Calculated properties

CdPbSe₂ in Cm / DFT (PBEsol) / mean bond length between the Se site and its 6 nearest neighbours: 2.937 angstrom
ZnMg₃Se₄ in C2/m / DFT (PBEsol) / mean bond length between the Se site and its 6 nearest neighbours: 2.705 angstrom